DFT results

Q: What does HSE06 give for Ca2AgAuO4 in C2/m, No. 12?
A: The calculated minimum direct energy gap is 2.777 eV, the Hill-averaged shear modulus G_H is 43.76 GPa, the isotropic Young's modulus in the Voigt–Reuss–Hill (VRH) scheme is 114.7 GPa, the Poisson's ratio (Hill) is 0.310, the aggregate compressional wave velocity V_P is 4.862 km/s and the polycrystalline transverse sound velocity is 2.550 km/s.